Calculated properties

DFT-PBE predicts that RuNbN2 (space group #123) (external pressure of 12 GPa) has a ΔV/V0 of -3.555 %.

DFT (r2SCAN) predicts that Cd5SeTe4 (space group #139) (external pressure of 4 GPa) has a ΔV/V0 of -6.083 %.

DFT-PBEsol gives paraelectric LN (external pressure of 6 GPa) a ΔV/V0 of -3.540 %.

DFT-PBEsol gives AgGaOS (space group #156) (external pressure of 5 GPa) a ΔV/V0 of -5.253 %.

DFT-PBEsol predicts that Ba2PbZr3O9 (space group #123) (external pressure of 5 GPa) has a ΔV/V0 of -2.806 %.

DFT (LDA) gives Ti2Ga (space group P63/mmc) (at 7.5 GPa) a ΔV/V0 of -4.719 %.

DFT-PBE predicts that MnWSb2 (space group P-3m1) (at 1.5 GPa) has a ΔV/V0 of -1.802 %.

DFT-PBE predicts that ThCr2Si2-type BaNi2As2 (external pressure of 1.5 GPa) has a ΔV/V0 of -2.237 %.

DFT-PBEsol predicts that TiTaO4 (space group #115) (external pressure of 4 GPa) has a ΔV/V0 of -2.016 %.

DFT-PBEsol gives ZrAgTeSe (space group #160) (external pressure of 6 GPa) a ΔV/V0 of -6.886 %.

DFT-PBE predicts that PbCdS2 (space group #156) (external pressure of 1.5 GPa) has a ΔV/V0 of -3.578 %.

rev-vdW-DF2 gives Si4C3Ge (space group #156) (external pressure of 3 GPa) a ΔV/V0 of -4.004 %.

DFT-PBEsol predicts that Pb2HfTiO6 (space group P4/mmm) (at 20 GPa) has a ΔV/V0 of -8.624 %.

DFT-PBEsol gives Ru6Ir (space group #164) (external pressure of 6 GPa) a ΔV/V0 of -1.612 %.

DFT-PBE predicts that Fe2Cu2InAl (space group #187) (external pressure of 10 GPa) has a ΔV/V0 of -7.102 %.

PBE+D3(BJ) predicts that Cd2HgBr3I3 (space group #119) (external pressure of 0.5 GPa) has a ΔV/V0 of -2.693 %.

DFT-PBE predicts that Mg3Zn2O5 (space group #166) (external pressure of 2 GPa) has a ΔV/V0 of -1.230 %.

DFT-PBEsol gives CSi7 (space group #156) (external pressure of 1.5 GPa) a ΔV/V0 of -1.468 %.

PBE+D3(BJ) predicts that WS3 (space group P-421m) (at 1 GPa) has a ΔV/V0 of -7.588 %.

DFT-PBE predicts that SiGe (space group #187) (external pressure of 0.5 GPa) has a ΔV/V0 of -0.650 %.

DFT-PBEsol gives NbMoN2 (space group #187) (external pressure of 15 GPa) a ΔV/V0 of -3.892 %.

DFT-PBEsol predicts that MnBi (space group P63/mmc) (at 3 GPa) has a ΔV/V0 of -4.232 %.

DFT (r2SCAN) gives Ca2NbSnO6 (space group I4/m) (at 5 GPa) a ΔV/V0 of -3.071 %.

PBE+D3(BJ) predicts that HfSn3S7Se (space group P3m1) (at 6 GPa) has a ΔV/V0 of -11.38 %.

DFT-PBEsol gives Ba3ZrSn2O9 (space group #123) (external pressure of 6 GPa) a ΔV/V0 of -3.506 %.

DFT (r2SCAN) predicts that CaCl2 (space group P42/mnm) (at 1.5 GPa) has a ΔV/V0 of -3.735 %.

DFT (r2SCAN) predicts that Ni2SnBi (space group #187) (external pressure of 8 GPa) has a ΔV/V0 of -5.921 %.

DFT-PBEsol gives InGaPSb (space group #156) (external pressure of 6 GPa) a ΔV/V0 of -8.107 %.

DFT-PBEsol gives NaCuB2Te4 (space group #97) (external pressure of 4 GPa) a ΔV/V0 of -7.569 %.

DFT (r2SCAN) gives ZrTi4Nb3N8 (space group #160) (external pressure of 5 GPa) a ΔV/V0 of -1.610 %.

rVV10 gives MnNBr (space group #187) (external pressure of 1 GPa) (remark: not the ground state) a ΔV/V0 of -2.755 %.

DFT-PBE predicts that kesterite-type CZTSe (external pressure of 0.5 GPa) has a ΔV/V0 of -0.866 %.